| Crystal | Space group | System | Functional | Result |
|---|---|---|---|---|
| CaNiSi2 | P63/mmc | +1% [0001] uniaxial strain | DFT-r2SCAN | mean atomic volume 17.3 Å3/atom |
| Ir4MgZnHf2 | I4/mmm | - | PET-MAD-S 1.6 (machine-learned potential) | bulk elastic modulus 192 GPa |